DFT results

Task: estimate the DFT (PBE) result for Y2AlN3 [P-3m1] (under an applied pressure of 8 GPa).
Answer: me* 0.26 m0

Q: What does r2SCAN meta-GGA give for InGa5P6 [Cm] (remark: doubtful)?
A: The me* is 0.16 m0.

Task: estimate the PW91 result for KCu2NbSe4 [Ama2] (-2.4% biaxial strain in the (001) plane) (remark: doubtful).
Answer: me* 1.87 m0

Q: What does DFT-LDA give for Ga4I7 [R-3m]?
A: The me* is 0.35 m0.

Q: What does DFT (PBE) give for NaLiTa2Se6 [R3] (remark: doubtful)?
A: The me* is 0.40 m0.

Q: What does BLYP give for a free-standing 2D crystal of SnPtS4 (+3% uniaxial strain along the shortest lattice vector)?
A: The me* is 0.63 m0.

Q: What does DFT (PBE) give for beta-Li3VO4 (under an applied pressure of 3 GPa) (remark: doubtful)?
A: The me* is 8.66 m0.

Q: What does DFT (PBE) give for ZnSiO3 [R32] (+4.5% strain applied along the [11-20] axis)?
A: The me* is 0.31 m0.

Q: What does DFT (PBEsol) give for Sr2BN2Br [R-3m] (ε_biax = -3% in the (0001) plane)?
A: The me* is 0.36 m0.

Task: estimate the DFT (PBE) result for zinc-blende AlP.
Answer: me* 0.33 m0

Task: estimate the DFT (PBE) result for GaAl3AsSb3 [Cm].
Answer: me* 0.05 m0

Task: estimate the r2SCAN meta-GGA result for Ga5AlN6 [Cm] (+4.5% biaxial strain in the (100) plane).
Answer: me* 0.16 m0